Ga3LuC3 (Cc, no. 9) | DFT-r2SCAN | orientationally averaged effective hole mass (harmonic average): 0.885 m_0
CaMoSe4 (I41/a) | DFT-r2SCAN | orientationally averaged effective hole mass (harmonic average): 0.945 m_0
InCoZrMg (F-43m, no. 216), same cell size and shape as MgZrIrIn | rev-vdW-DF2+SOC | orientationally averaged effective hole mass (harmonic average): 1.124 m_0
C5H4N2O3Se2 (P-1) | r2SCAN+D3(BJ)-ATM | orientationally averaged effective hole mass (harmonic average): 2.268 m_0
Ti2N2O (Cmc21) | DFT-PBEsol (remark: doubtful) | orientationally averaged effective hole mass (harmonic average): 1.901 m_0
TiSeO (P3_1, no. 144), same cell size and shape as GeSeO | GLLB-SC | orientationally averaged effective hole mass (harmonic average): 1.121 m_0
nitronium nitrate (N2O5) | r2SCAN+D4 (remark: doubtful) | orientationally averaged effective hole mass (harmonic average): 3.200 m_0
V2Sr3O8 (R-3m, no. 166), +0.75% [1-100] uniaxial strain | DFT-r2SCAN (remark: doubtful) | orientationally averaged effective hole mass (harmonic average): 2.148 m_0
Ta2Pb2O7 (C2/m, no. 12) | SCAN | orientationally averaged effective hole mass (harmonic average): 0.789 m_0
NbTa3Sc4O16 (C2, no. 5) | DFT-r2SCAN (remark: doubtful) | orientationally averaged effective hole mass (harmonic average): 2.554 m_0
wurtzite ZnTe, (11-20) in-plane biaxial strain of +1.5% | AM05 | orientationally averaged effective hole mass (harmonic average): 0.207 m_0 [expt.: unstrained ZnTe (phase not stated): hole mass = 0.6 m_e (300 K, zincblende and wurtzite not distinguished)]
GeSc2Te4 (I-4, no. 82) | WC | orientationally averaged effective hole mass (harmonic average): 0.679 m_0